Calculated properties

Calculations on a two-atom system of uncharged Se and La in free space (lowest electronic state found, relative to the separate atoms) with scalar-relativistic LDA (remark: not checked against measurements) yield an interaction energy at a separation of 0.3 Å of 11074.5 eV, an interaction energy at a separation of 0.35 Å of 7518.5 eV, an interaction energy at a separation of 0.4 Å of 5151.1 eV, an interaction energy at a separation of 0.45 Å of 3633.0 eV, an interaction energy at a separation of 0.5 Å of 2655.2 eV and an interaction energy at a separation of 0.6 Å of 1520.2 eV.